DFT results

Compound & Symmetry & System & Functional & Remark & Result \\
\hline
alpha-quartz SiO2 & P3221 & P on Si's site next to a vacancy of O, net spin 0 μB at charge +3 and 1 μB at charge +2, in a metastable form at charge +2 & DD-r2SCAN & it has rearranged away from the named sites; the pair isn't bound at some charges; an unsure charge correction & ΔQ (+3/+2) 3.38 amu^½ Å; largest single-atom relaxation between charge states +3 and +2 0.38 angstrom \\
wurtzite GaN & P6$_{3}$mc & N-site As (As$_{\mathrm{N}}$), total magnetization (μB): 1 for q = +1, 0 for q = 0 & r2SCAN meta-GGA & - & ΔQ (+1/0) 1.06 amu^½ Å; largest single-atom relaxation between charge states +1 and 0 0.06 angstrom \\
monoclinic HfO$_{2}$ & - & H interstitial paired with O-site C (H$_{\mathrm{i}}$–C$_{\mathrm{O}}$), at the O site with 3 Hf neighbors (average distance 2.08 Å), spin moment 1 μB in the +2 charge state and 0 μB in the +1 charge state & HISS & it has rearranged away from the named sites; one charge is never the lowest (negative U) & ΔQ (+2/+1) 2.41 amu^½ Å; largest single-atom relaxation between charge states +2 and +1 0.23 angstrom \\
baddeleyite (ZrO$_{2}$) & - & Zr vacancy (V$_{\mathrm{Zr}}$), total magnetization (μB): 0 for q = 0, 1 for q = -1 & HISS & - & ΔQ (0/-1) 5.10 amu^½ Å; largest single-atom relaxation between charge states 0 and -1 0.83 angstrom \\
β-Si$_{3}$N$_{4}$ & - & native N interstitial (N$_{\mathrm{i}}$), overall spin moment 1 μB when the defect charge is 0, 0 μB when it is -1, metastable arrangement when it is 0 & r2SCAN meta-GGA & - & ΔQ (0/-1) 2.30 amu^½ Å; largest single-atom relaxation between charge states 0 and -1 0.33 angstrom \\
4H-SiC & - & B interstitial (B$_{\mathrm{i}}$), total magnetization (μB): 1 for q = +2, 0 for q = +1 & HISS & - & ΔQ (+2/+1) 1.03 amu^½ Å; largest single-atom relaxation between charge states +2 and +1 0.17 angstrom \\
alpha-Al$_{2}$O$_{3}$ & R-3c & Al-site Sb (Sb$_{\mathrm{Al}}$), overall spin moment 1 μB when the defect charge is -3, 0 μB when it is -4, metastable arrangement when it is -3 & r2SCAN meta-GGA & one charge is never the lowest (negative U); an unsure charge correction & ΔQ (-3/-4) 3.88 amu^½ Å; largest single-atom relaxation between charge states -3 and -4 0.36 angstrom \\
diamond-cubic Ge & Fd-3m & Os on a lattice site (Os$_{\mathrm{Ge}}$), total magnetization (μB): 0 for q = 0, 1 for q = -1 & HISS & - & ΔQ (0/-1) 2.66 amu^½ Å; largest single-atom relaxation between charge states 0 and -1 0.11 angstrom \\
diamond cubic Si & - & H interstitial paired with Au on a lattice site (H$_{\mathrm{i}}$–Au$_{\mathrm{Si}}$), total magnetization (μB): 1 for q = -1, 0 for q = -2 & HSE06 hybrid DFT & - & ΔQ (-1/-2) 2.35 amu^½ Å; largest single-atom relaxation between charge states -1 and -2 0.34 angstrom \\
zinc-blende Si$_{0.5}$Ge$_{0.5}$ & - & C interstitial (C$_{\mathrm{i}}$), alloy with ordered site occupancy, spin-only moment 1 μ_B at charge state +1, 0 μ_B at charge state 0 & DD-r2SCAN & - & ΔQ (+1/0) 1.12 amu^½ Å; largest single-atom relaxation between charge states +1 and 0 0.05 angstrom \\
C & Fd-3m & Ni on a lattice site (Ni$_{\mathrm{C}}$), total magnetization (μB): 1 for q = +1, 2 for q = 0 & HSE06 hybrid DFT & the spin is unsure & ΔQ (+1/0) 0.90 amu^½ Å; largest single-atom relaxation between charge states +1 and 0 0.09 angstrom \\
oxygen vacancy near the a-HfO$_{2}$/a-InGa$_{3}$Zn$_{2}$O$_{8}$ interface & - & at a depth of 5.0 Å in amorphous InGa$_{3}$Zn$_{2}$O$_{8}$ from interface 2, with 2 Ga and 1 In nearest neighbors & HSE06 hybrid DFT & one site in one model; one charge is only metastable; the glass itself may hold the carrier; a nearby site is lower; a lower state of another sort isn't counted; includes a wider rearrangement of the stack; not converged with the cell's size; a lower structure may be missing; this method missed its lab check; includes rebonding & ΔQ (+2/0) 37.9 amu^½ Å \\
V_O close to the interface in SiO$_{2}$/Si(001) model 3 & - & 5.6 Å deep in the a-SiO$_{2}$ layer measured from interface 1, bonded to 2 Si & HSE06 hybrid DFT & one site in one model; one charge is only metastable; this method missed its lab check; includes rebonding & ΔQ (+2/0) 22.0 amu^½ Å \\
an N vacancy near the interface of Si4O5N2 on Si(001) & - & 3.4 Å into the amorphous Si4O5N2 from interface 1, at a site bonded to 3 Si & HSE06 hybrid DFT & one site in one model; the defect moves or rebonds away from this site; includes a wider rearrangement of the stack; this method missed its lab check; includes rebonding & ΔQ (+1/0) 11.0 amu^½ Å \\
beta-Ga$_{2}$O$_{3}$ & - & O-site As (As$_{\mathrm{O}}$), 3-coordinate O site, mean O–Ga bond length 1.91 Å, spin-only moments 0 μB (charge +3) and 1 μB (charge +2), charge +3 in a higher-lying local minimum & DD-r2SCAN & it has rearranged away from the named sites; one charge is never the lowest (negative U) & ΔQ (+3/+2) 5.51 amu^½ Å; largest single-atom relaxation between charge states +3 and +2 0.47 angstrom \\
HfSiO4 & I41/amd & vacancy of Hf, net spin 1 μB at charge -1 and 0 μB at charge -2 & DD-r2SCAN & one charge is never the lowest (negative U) & ΔQ (-1/-2) 2.73 amu^½ Å; largest single-atom relaxation between charge states -1 and -2 0.17 angstrom \\